Task: estimate the r2SCAN result for orthorhombic Pr<sub>2</sub>Ir<sub>3</sub>Al<sub>9</sub> in Cmcm.
Answer: bulk modulus 134 GPa, shear modulus 88 GPa and Young's modulus of elasticity 216 GPa